First-principles data

crystal, symmetry, case, measured, method, remark, result
Li2Cl3 (lithium chloride), No. 167, -, -, revPBE, -, "near-Fermi-level density of states (DOS, window half-width ≈ 0.2 eV) 1.018 states/eV per atom"
CsLiZnF4 (cesium lithium zinc fluoride), No. 123, under 8 GPa, -, PBE+D3, -, computed E_gap 4.20 eV
H2TaNbO6, No. 15, -, -, MACE-MPA-0 (machine-learned potential), without LO-TO splitting, ω_max(Γ) 2967 cm⁻¹
Co3PdB2, Fmm2, -3% uniaxial strain along [001], -, GGA-PBEsol, -, atomic volume 9.1 A^3/atom
cubic Laves phase Be2Ta, -, under 6 GPa, -, r²SCAN, -, "near-Fermi-level density of states (DOS, window half-width ≈ 0.2 eV) 0.528 states/eV per atom"
GeSiCSn, No. 31, -1.5% [100] uniaxial strain, -, rSCAN, -, "near-Fermi-level density of states (DOS, window half-width ≈ 0.2 eV) 0.277 states/eV per atom"
wurtzite magnesium telluride, -, -, "band gap = 3.49 eV (β, wurtzite, direct)", HSE, -, computed E_gap 3.28 eV
In2PAs, No. 115, "uniaxial [001] strain of +2%, laterally clamped", -, LDA, -, energy difference ΔE with respect to the unstrained lattice 2.849 meV/atom; uniaxial normal stress (compression negative) 1.756 GPa
beta-rhenium(IV) chloride, -, -, -, PBE+D3(BJ), -, atomic volume 24.0 A^3/atom
platinum ditelluride (PtTe2), -, ultrathin sheet, -, GGA-PBE, -, computed E_gap 0.75 eV
Fe-Pt-Ni compound FePtNi6, No. 123, +1% [110] uniaxial strain, -, GGA-PBE, -, mean strain normal to the load axis -0.289 %
Mo2CoNiP2 (molybdenum cobalt nickel phosphide), No. 189, under 6 GPa, -, RPBE, -, computed E_gap 0.00 eV
Pb3S2Se, P-3m1, -, -, GGA-PBE, -, computed smallest valence-to-conduction band gap at the same k-point 0.223 eV
Mn-Sn compound Mn3Sn, No. 194, NM calculation, -, SCAN, -, "near-Fermi-level density of states (DOS, window half-width ≈ 0.2 eV) 2.219 states/eV per atom"
EuCa4Zn5Ge5, P3m1, -, -, PBE+U, -, maximum spin magnetic moment on a single atom 6.740 μ_B
VWMo2S8 (vanadium tungsten molybdenum sulfide), No. 187, -, -, PBE+D3(BJ), -, heat of formation -1.00 eV per atom
Ti-Al compound Ti3Al5, No. 47, "biaxial ε∥ = +1%, (010) plane", -, GGA-PBE, -, "near-Fermi-level density of states (DOS, window half-width ≈ 0.2 eV) 0.602 states/eV per atom"
Li2NiIn, F-43m, -1.2% biaxial strain in the (111) plane, -, LDA, -, "near-Fermi-level density of states (DOS, window half-width ≈ 0.2 eV) 0.440 states/eV per atom; average Fermi velocity 7.058 10⁵ m/s; energy difference ΔE with respect to the unstrained lattice 1.934 meV/atom; mean biaxial stress (tension positive) -1.974 GPa"
cadmium(II) telluride (CdTe), -, -0.5% [111] uniaxial strain, unstrained CdTe (F-43m): band gap = 1.44 eV (298 K), GGA-PBE, -, computed smallest valence-to-conduction band gap at the same k-point 0.578 eV
KAg2PS4, No. 121, -, -, MACE-MPA-0 (machine-learned potential), -, elastic stiffness constant C44 12.61 GPa; ν_VRH 0.343; isotropic aggregate VP 3.654 km s⁻¹; transverse wave speed cT in a polycrystalline solid 1.786 km s⁻¹; elastic-constant Debye temperature TD 208.8 K
BST 50/50 (BaSrTi2O6), No. 107, +4.5% [100] uniaxial strain, -, GGA-PBEsol, -, atomic volume 12.5 A^3/atom
InSc3O6, Pm, at 8 GPa, -, r²SCAN, -, atomic volume 12.1 A^3/atom
CsCl-type cobalt monoaluminide, -, -, -, LDA, -, atomic volume 10.9 A^3/atom
Rb3NbO8 (rubidium niobium oxide), No. 121, cell parameters taken from K3NbO8, -, PBE0@PBE, -, computed smallest valence-to-conduction band gap at the same k-point 6.168 eV